DFT results

crystal, case, method, Ge-Cl distance (breaking bond) [Å], MBO(Ge–Cl) for the breaking bond, incipient Ge–Cl bond distance [Å], Mayer bond order of the developing germanium–chlorine bond
activated complex of the bimolecular gas-phase abstraction in which GeCl4 and GeH3 react to form GeCl3 and GeH3Cl, reaction path with 2S+1 = 2, ωB97X-D3(BJ), 2.29, 0.76, 2.55, 0.39